{"formula": "bare (0001)-oriented β-Si3N4 surface", "case": "N atom (bonded to 2 C and Ta; one of 3 alike) of intact adsorbed Ta(NMe2)5, adsorbate coverage of 0.67 per nm²", "xc": "r2SCAN+rVV10", "remark": "the surface is metastable, as it has a lower form; at best metastable, as a reacted form is lower", "shortest bond length N-C [Å]": 1.41, "longest bond length N-C [Å]": 1.46, "bond length N-Ta [Å]": 2.08, "height above the adsorbate-free surface's top heavy atom [Å]": 2.5}
{"formula": "(001)-oriented monoclinic ZrO2 after surface hydroxylation (7.5 × 10¹⁴ OH/cm² in bridging sites)", "case": "N atom (in C9H17N2Zr; bonded to 2 C and Zr, and to Zr of the surface) of the adsorbed product of the step O-H* + ZrCp(NMe2)3 → O-Zr(C5H5)(NMe2)2* + HNMe2, adsorbate coverage of 0.93 per nm²", "xc": "r2SCAN+rVV10", "remark": "the product may have lower forms", "shortest bond length N-C [Å]": 1.46, "longest bond length N-C [Å]": 1.47, "bond length N-Zr [Å]": 2.26, "bond length N-Zr (to the surface) [Å]": 2.49, "height above the adsorbate-free surface's top heavy atom [Å]": 1.4}
{"formula": "adsorbate-free Ru (0001) facet", "case": "N atom (bonded to 2 C and Ta, and to Ru of the surface; one of 2 alike) of intact adsorbed Ta(NtBu)(NEt2)3, adsorbate coverage of 0.63 per nm²", "xc": "r2SCAN+rVV10", "shortest bond length N-C [Å]": 1.47, "longest bond length N-C [Å]": 1.48, "bond length N-Ta [Å]": 2.30, "bond length N-Ru (to the surface) [Å]": 2.18, "height above the adsorbate-free surface's top heavy atom [Å]": 2.3}